DFT results

wurtzite GaN (P63mc), Mn on Ga's site next to a vacancy of Ga, charge -2, spin 3/2, about Cs symmetry, nucleus: Ga with 4 N at 1.85 to 1.98 Å, 3.17 Å from the atom with the most spin, mean of 2 alike by HSE06 (remark: may be spin-contaminated; the isotropic part lacks core polarization) → isotropic hyperfine parameter a(⁶⁹Ga) 21.2 MHz, ⁶⁹Ga anisotropic hyperfine parameter b (A∥ = a + 2b) 1.36 MHz